Simulation summary

crystal	system	method	energy relative to the Pmma structure [meV/atom]
moissanite-6H (SiC)	initial structure: P63mc	DFT-r2SCAN	-905.8